DFT results

Formula, Case, Functional, Remark, Result
dissociation of adsorbed CH3CH2OH into CH2CH2OH* and H* on Rh(111) bearing 1.3 hexafluoroacetylacetonate per nm², "1.57 nm² cell, hfac: hexafluoroacetylacetonate", harmonic transition-state theory on RPBE//rev-vdW-DF2, -, log10 k_fwd (s⁻¹) at 200 °C 4.2; log10 k_fwd (s⁻¹) at 300 °C 5.6; log10 k_fwd (s⁻¹) at 400 °C 6.6; log10 of the reverse reaction rate per site in s⁻¹ at unit coverages and 300 °C 7.8
dissociation of adsorbed (CH3)2NNH2 into CH3N(CH2)NH2* and H* on Ir(111) bearing 1.9 hexafluoroacetylacetonate per nm², "1.61 nm² cell, hfac: hexafluoroacetylacetonate", harmonic transition-state theory on RPBE//rev-vdW-DF2, "may be too fast, as any rise to the separated fragments isn't counted", log10 k_fwd (s⁻¹) at 200 °C 4.8; log10 k_fwd (s⁻¹) at 300 °C 6.2; log10 k_fwd (s⁻¹) at 400 °C 7.2
dissociation of adsorbed CH3OH into adsorbed CH2OH and H on CH2CHCHCH2-precovered Mo(110) (1.8 CH2CHCHCH2 per nm²), 1.12 nm² of surface per periodic cell, harmonic transition-state theory on optB88-vdW//rev-vdW-DF2, the same calculation in rev-vdW-DF2 missed its lab check on clean surfaces' barriers; the layer has a lower arrangement that the search missed, log10 k_fwd (s⁻¹) at 200 °C 4.8; log10 k_fwd (s⁻¹) at 300 °C 6.1; log10 k_fwd (s⁻¹) at 400 °C 7.0; log10 of the reverse reaction rate per site in s⁻¹ at unit coverages and 300 °C 0.3
the reaction Al(acac)* → Al* + acac* on Al-terminated NiAl(100), acac: acetylacetonate, harmonic transition-state theory on rev-vdW-DF2, this method missed its lab check on barriers; DFT didn't follow the whole path, log10 k_fwd (s⁻¹) at 200 °C 8.9; log10 k_fwd (s⁻¹) at 300 °C 9.6; log10 k_fwd (s⁻¹) at 400 °C 10.1; log10 of the reverse reaction rate per site in s⁻¹ at unit coverages and 300 °C 4.2